Relaxed structures from a DFT study of Al on Hf's site next to La on Hf's site in HfZrO4 (Pc); polar orthorhombic phase, Hf and Zr in alternate (001) planes

They can include metastable forms, forms that only their symmetry keeps from distorting, and reference structures, such as a clean host or a free molecule. Many lattices were held, and may come from another functional. Learned potentials proposed many of the starting structures, and made any amorphous part.

A supercell with the defect (1 Al, 22 Hf, 1 La, 96 O and 24 Zr atoms, charge -1, net moment 1 μB), relaxed in HSE06:
144
Lattice="-5.2731 -10.1022 5.0861 -5.25 5.0511 -10.1482 5.2808 -5.0511 -10.1641" pbc="T T T"
Zr -0.122 -1.137 -17.827
O -1.378 -4.851 -16.499
O -1.369 0.191 -16.532
O -0.707 -2.186 -15.99
Hf 0.193 -3.859 -15.27
Hf -2.427 -6.175 -15.215
Hf -2.42 -1.173 -15.243
Al -4.829 -8.977 -14.975
O -1.183 -4.856 -13.979
O -3.805 -0.183 -13.971
O -1.173 0.182 -13.992
O -3.79 -5.215 -13.947
O 0.704 -2.85 -13.512
O -1.921 -2.171 -13.452
O -4.523 -7.941 -13.393
O -1.923 -7.228 -13.441
O -4.525 -2.851 -13.42
Zr 2.463 -3.935 -12.781
Zr -2.751 -8.902 -12.656
Zr -0.159 -6.259 -12.719
Zr -2.775 -3.845 -12.678
Zr -0.149 -1.184 -12.708
Zr -2.795 1.189 -12.692
Zr -5.359 -6.26 -12.611
O 3.672 -5.073 -11.609
O -4.018 -10.298 -11.406
O -1.402 -9.938 -11.399
O 1.137 -5.365 -11.421
O -4.016 -5.219 -11.375
O -1.423 -4.881 -11.408
O -4.046 -0.173 -11.413
O -1.445 0.178 -11.428
O 1.844 -3.091 -11.046
O -3.342 -7.897 -10.868
O -0.749 -7.287 -10.892
O -3.356 -2.843 -10.877
O -0.711 -2.209 -10.912
O -3.358 2.216 -10.882
O -5.976 -2.197 -10.845
O -5.916 -7.203 -10.715
Hf 0.193 -8.925 -10.163
Hf 2.809 -6.218 -10.189
Hf 0.171 -3.932 -10.194
Hf -2.444 -1.173 -10.164
Hf -5.082 1.172 -10.151
Hf -2.431 -11.296 -10.134
Hf -5.044 -8.927 -10.126
Hf -2.44 -6.231 -10.129
Hf -5.085 -3.88 -10.124
O 4.191 -4.828 -9.061
O -3.791 -10.275 -8.889
O -1.163 -9.955 -8.913
O -3.816 -5.225 -8.87
O 1.449 -5.223 -8.9
O -1.181 -4.891 -8.871
O -3.83 -0.186 -8.899
O -6.458 0.186 -8.879
O -1.22 0.19 -8.918
O -6.462 -4.858 -8.845
O 0.806 -2.791 -8.481
O 0.72 -7.918 -8.36
O -1.898 -2.195 -8.378
O -4.551 2.199 -8.363
O -1.892 -12.284 -8.281
O -4.531 -7.918 -8.329
O -7.198 -7.223 -8.304
O -1.911 -7.248 -8.34
O 3.35 -7.184 -8.347
O -4.552 -2.867 -8.338
O -7.202 -2.18 -8.314
Zr -0.076 -11.282 -7.653
Zr -2.757 -8.934 -7.579
Zr 2.5 -8.884 -7.619
Zr -0.148 -6.251 -7.589
Zr -5.421 -6.245 -7.608
Zr -8.096 -3.88 -7.574
Zr -2.78 -3.863 -7.598
Zr 2.482 -3.886 -7.589
Zr -5.424 -1.19 -7.607
Zr -0.144 -1.166 -7.644
Zr -2.786 1.182 -7.629
O -4.142 -10.184 -6.391
O -1.263 -9.897 -6.384
O -4.041 -0.181 -6.363
O -1.397 0.171 -6.383
O 1.276 -10.3 -6.332
O -4.059 -5.235 -6.324
O 1.221 -5.224 -6.336
O -6.714 -4.857 -6.305
O -1.423 -4.878 -6.323
O -9.397 -5.155 -6.243
O -0.718 -2.226 -5.863
O -0.339 -12.64 -5.834
O -3.322 -7.913 -5.776
O 1.916 -7.899 -5.812
O -5.99 -7.226 -5.79
O -0.704 -7.241 -5.776
O 1.92 -2.884 -5.762
O -3.375 -2.847 -5.816
O -6.024 -2.206 -5.787
O -3.329 2.173 -5.793
O -8.689 -2.833 -5.71
Hf -5.101 -8.891 -5.061
Hf 0.185 -8.943 -5.064
Hf -7.735 -6.219 -5.059
Hf -2.448 -6.23 -5.052
Hf -5.089 -3.879 -5.061
Hf -2.428 -1.19 -5.105
La -2.492 -11.425 -5.027
Hf 0.177 -3.862 -5.045
O -3.853 -0.224 -3.863
O -1.177 0.16 -3.886
O -9.058 -5.186 -3.792
O -3.811 -5.208 -3.808
O -6.449 -4.869 -3.795
O -1.182 -4.891 -3.804
O -3.926 -10.169 -3.726
O -1.112 -9.879 -3.711
O -1.921 -2.223 -3.352
O -4.553 -7.855 -3.281
O -7.205 -7.225 -3.272
O -1.922 -7.228 -3.259
O -4.568 -2.888 -3.266
O 0.685 -2.872 -3.264
O -1.855 -12.302 -2.941
Zr -2.766 -8.914 -2.508
Zr -5.421 -6.227 -2.52
Zr -0.149 -6.245 -2.529
Zr -2.771 -3.857 -2.528
Zr -0.17 -1.146 -2.482
O -1.425 -4.891 -1.252
O -4.032 -10.315 -1.22
O -1.408 -9.908 -1.199
O -4.052 -5.249 -1.242
O -3.348 -7.907 -0.735
O -5.994 -7.269 -0.713
O -3.354 -2.886 -0.713
O -0.747 -2.246 -0.734
Hf -2.446 -11.29 0.023
Hf -5.074 -8.94 -0.008
Hf -2.459 -6.238 0.013
O -3.829 -10.293 1.311
O -3.826 -5.223 1.28
O -4.525 -7.901 1.729
